Simulation summary

Within LDA, Nb$_{15}$VN$_{20}$ [Cm, monoclinic] is found to have an enthalpy of formation of -1.41 eV/atom.